Computed values

Compound & Case & Functional & Remark & Result \\
\hline
pristine cobalt (0001) substrate & surface Co atom (bonded to 9 Co, and to F of the adsorbate; level with the adsorbate-free surface's top heavy atom; one of 6 alike) beside reacted ClF3 (split into Cl (on Co) and 3 × F (on Co)), coverage 1.19 × 10¹⁴ cm⁻² & r2SCAN ΔSCF on r2SCAN+rVV10 geometries & its lab check passed, but had no case like this; other products may be lower; about the mean of a spin-split line & Co 2p3/2 core-level shift with respect to the substrate line -0.08 eV; initial-state Co 2p3/2 chemical shift referenced to the substrate signal -0.12 eV; final-state contribution to the Co 2p3/2 core-level shift relative to the substrate peak 0.04 eV \\
clean Si-Co-Si trilayer-terminated CoSi2(111) & surface Co atom (bonded to 7 Si, and to Sn of the adsorbate; 0.3 Å below the adsorbate-free surface's top heavy atom) beside intact adsorbed Sn(NMe2)4, coverage 0.91 × 10¹⁴ cm⁻² & RPBE ΔSCF on r2SCAN+rVV10 geometries & its lab check passed, but had no case like this; partly dissociated, with a bond stretched by over 18%; at best metastable, as a reacted form is lower & Co 2p3/2 core-level shift with respect to the substrate line -0.10 eV \\